MnGe2O6 in #58 by r2SCAN meta-GGA -> V/N 9.3 Å³ per atom